Calculated properties

According to r²SCAN, In7GaP2As6 (Pmm2) (+2% (001) biaxial strain, out-of-plane dimension fixed) has a mean distance to the nearest neighbour of 2.592 Å, a shortest distance from As to its first shell of neighbours of 2.512 Å and a longest distance from As to its first shell of neighbours of 2.697 Å.